Calculated properties

Task: estimate the PBEsol on rescaled r2SCAN geometries result for interstitial H paired with Ti substituting for Cu in Cu (Fm-3m, cubic) (108-site supercell, pair separation 1.87 Å, 3 common host neighbors, H coordinated by 3 Cu) (remark: not checked against measurements).
Answer: binding energy of the complex (positive if association is favoured) -0.104 eV

Task: estimate the HSE06 on r2SCAN geometries result for a Zn atom (bonded to 4 O; 2.79 Å from the defect) at interstitial H (charge -1; as a hydroxyl; nearest metals In at 2.4 Å, In at 2.5 Å, Ga at 2.6 Å, Zn at 2.7 Å and Zn at 2.8 Å) in a-In–Ga–Zn–O with cation ratio In:Ga:Zn = 3:1:2 (remark: such values missed their lab check; a learned potential made the glass; metals trap two of the electrons, and in HSE06 such forms are almost never as stable as charge +1).
Answer: ⁶⁷Zn quadrupole coupling C_Q (eQV_zz/h) -22.4 MHz